Simulation summary

Within DFT-HSE06, the boron–phosphorus complex (B_Si–P_Si) in β-Si3N4 (lowest formation energy configuration for each q) (remark: its two charges lie on unlike sites or axes; not checked against measurements) is found to have a (+/0) charge transition level above the VBM of 0.30 eV, a pressure dependence of the (+1/0) level above EV, d(ET − EV)/dP of -3 meV/GPa and a pressure derivative of the (+1/0) level depth below the conduction-band minimum of 17 meV/GPa.
Within RPBE on rescaled r2SCAN geometries, a freestanding (100) thin film (t = 1.16 nm) of Ta [Im-3m] (thickness of 7 atomic planes) (remark: this method missed its lab check on elements' work functions) is found to have a Φ of 3.67 eV.
gaseous FeBr2(CO) (name: dibromo(carbonyl)iron) was studied in CCSD(T)//ωB97X-D3(BJ) (remark: not checked against measurements), where its vertical ionisation energy (VIE) equals 9.30 eV and its adiabatic ionization energy equals 9.12 eV.
Within r2SCAN+rVV10, the etch step (*Ge)3GeH + HBr(g) → (*Ge)3GeBr + H2(g) (HBr replacing H) on Ge(111), with one H on each top Ge atom (1.25 nm² cell) (remark: its k-points omit Γ, so the gap may be too wide) is found to have a slab LUMO energy vs. vacuum after reaction, with any gas-phase product removed of -3.49 eV.
Gd-substituted polar orthorhombic ZrO2 with Gd on 6.25% of cation sites and 1.56% of the O sites vacant to compensate it (Zr30Gd2O63 SQS (one configuration), (001) film strained biaxially by -2%, collective polarization reversal, o-t-o path) was studied in r2SCAN+rVV10, where its average anion displacement relative to the cations equals 0.536 Å and its mean effective charge of an anion over its switching displacement equals -2.07 e.
Within binary-encounter-Bethe (BEB) theory on Hartree-Fock orbitals with an ωB97M-V threshold, gaseous Ge(OH)(acac) (name: (acetylacetonato)(hydroxo)germanium) (remark: not checked against measurements) is found to have an ionization rate constant Kiz for Maxwellian electrons at Te = 2 eV of 4.7e-16 m³/s, an ionization rate constant Kiz for Maxwellian electrons at Te = 3 eV of 3.4e-15 m³/s, an ionization rate constant Kiz for Maxwellian electrons at Te = 5 eV of 2.2e-14 m³/s and an ionization rate constant Kiz for Maxwellian electrons at Te = 10 eV of 1.2e-13 m³/s.
Within transition-state theory on rev-vdW-DF2//r2SCAN+rVV10, the reaction Ru(EtCp)2 → Ru(EtCp)* + EtCp* (Ru(EtCp)2 = bis(ethylcyclopentadienyl)ruthenium) at a full inhibitor layer of butanethiol (bound by BuSH → C4H9* + S* + ½ H2; 2.7 per nm²) on bare W(110) (1.48 nm² cell, gas at 10 Pa) (remark: not checked against measurements; a structure isn't fully relaxed; from a constrained structure, not a true saddle; the final products' energy is unknown; the inhibitors move aside, over an unknown barrier; with estimated vibrations) is found to have a common logarithm of the net per-site reaction rate in s⁻¹ at 150 °C, competition from other reactions ignored of -39.3, a common logarithm of the net per-site reaction rate in s⁻¹ at 250 °C, competition from other reactions ignored of -32.1 and a common logarithm of the net per-site reaction rate in s⁻¹ at 350 °C, competition from other reactions ignored of -27.2.
Within PBE0-D3(BJ) on r2SCAN+rVV10 geometries, the reaction Si-O + H2O → Si-OH + H-O of one molecule with one Si-O bond in Al2SiO5 (amorphous) (single site picked for low TS energy, d(Si–O) = 1.57 Å, attacked Si coordination 4 O, leaving O coordination 1 Si + 1 Al, ∠Si–O–Al = 147°) (remark: barely checked against measurements; a learned potential made the glass; other bonds change too; probably about 0.2 eV too low, to judge by coupled cluster on molecules; the search is unsure in glasses with a metal; includes the molecule's move from another atom, where it may react more easily; the attacked bond doesn't fully break) is found to have a ΔE‡ relative to the molecule's lowest minimum beside the bond of 0.71 eV.